Calculated properties

InSb4AlN6 [P3m1, No. 156]
functional: DFT-PBEsol
atomic volume: 17.0 Å3/atom

Zn6Cd2S6TeSe [Pm, No. 6], (100)-plane biaxial strain: +3%
functional: Stillinger-Weber (force field)
atomic volume: 23.3 Å3/atom

AlGaNAs [Pmm2, No. 25], [100] axis strained uniaxially by +1.5%
functional: DFT-PBE
atomic volume: 16.7 Å3/atom

wurtzite-derived ZnSiN2
functional: CHGNet 0.3.0 (machine-learned potential)
atomic volume: 10.6 Å3/atom

Ni4GeSi3 [R3], -3.6% biaxial strain in the (0001) plane
functional: DFT-r2SCAN
atomic volume: 11.2 Å3/atom

SnNiCuAg [R3m, No. 160], external pressure of 20 GPa
functional: MACE-MPA-0 (machine-learned potential)
atomic volume: 13.7 Å3/atom

Fe6PrGe6 [Cmcm, No. 63]
functional: DFT-PBE
atomic volume: 14.6 Å3/atom

ordered W0.75Mo0.25O3 [Pmm2, No. 25], (001)-plane biaxial strain: -1.6%
functional: DFT-PBE
atomic volume: 14.2 Å3/atom

NiIr2HfSi4 [Pm, No. 6]
functional: DFT-PBE
atomic volume: 14.8 Å3/atom

W2Nb2As3P5 [Cm, No. 8], [010] axis strained uniaxially by -2%
functional: DFT-PBEsol
atomic volume: 15.7 Å3/atom

SnWS3Se [P3m1]
functional: rVV10
atomic volume: 22.1 Å3/atom

Ge2SiN4 [Cc, No. 9], (010)-plane biaxial strain: -4.5%
functional: DFT-PBEsol
atomic volume: 10.1 Å3/atom

CdZn3Se2Te2 [Pm], +2.4% biaxial strain in the (001) plane
functional: DFT-PBEsol
atomic volume: 27.2 Å3/atom

Al4Te2SeS [P3m1, No. 156], external pressure of 1 GPa
functional: DFT (LDA)
atomic volume: 25.0 Å3/atom

MnZn6 [Cmmm]
functional: PET-OMat-S (machine-learned potential)
atomic volume: 15.3 Å3/atom

Al3CuCo2W2 [Pmmm, No. 47], (100)-plane biaxial strain: -0.75%
functional: EAM (force field)
remark: doubtful: it relaxed to a cell whose proportions differ from the given one's by over 8%
atomic volume: 14.6 Å3/atom